Compound; System; Functional; Remark; Result
V_N–H complex near the Al2O3/GaN(0001) interface; 1.5 Å into the GaN from interface 1, the Ga face, (0001), of GaN against Al2O3; HISS; "one site in one model; a metastable level in HSE06; includes a wider rearrangement of the stack; its depth differs with its charge; the same calculation in HSE06 missed its lab check"; "(+1/0) charge transition level above the VBM of GaN 2.11 eV; (0/-1) charge transition level above the VBM of GaN 4.06 eV"
a Ga vacancy near the interface of SiO2 on the polar faces of GaN; 3.3 Å into the GaN from interface 1, the Ga face, (0001), of GaN against SiO2; HISS; "one site in one model; a metastable level in HSE06; a broken-symmetry spin state; the same calculation in HSE06 missed its lab check"; (+1/0) charge transition level above the VBM of GaN 0.98 eV
an N vacancy near the interface of Si3N4 on GaN(1-100); 5.2 Å into the amorphous Si3N4 from interface 2, at a site bonded to 3 Si; HISS; "one site in one model; a metastable level in HSE06; the same calculation in HSE06 missed its lab check"; (+1/0) charge transition level above the VBM of GaN 3.94 eV
vacancy on the Ga site near the interface of Al2SiO5 and GaN (0001); 1.5 Å into the GaN from interface 2, the N face, (000-1), of GaN against Al2SiO5, at a site bonded to 4 N; TASK; "one site in one model; the defect moves or rebonds away from this site; includes a wider rearrangement of the stack; not converged with the cell's size; the same calculation in HSE06 missed its lab check"; (+3/+2) charge transition level above the VBM of GaN 0.84 eV